{"formula": "Hf1 O4 Si1", "sg": "Fmmm", "xc": "r²SCAN", "mean electron mass [electron masses]": 0.76}